Simulation summary

Within DFT-HSE06, Bi4Ta2O11 (space group P-1) is found to have an assured conduction-band density of states effective mass at the HSE06 level of 2.54 m0 and a smallest HSE06 direct gap between the first and second conduction bands near the band edge (up to 5 eV) of 0.05 eV.
Within DFT-HSE06, Lu2Te4O11 (space group C2/c) is found to have an assured conduction-band density of states effective mass at the HSE06 level of 6.00 m0 and a smallest HSE06 direct gap between the first and second conduction bands near the band edge (up to 5 eV) of 0.02 eV.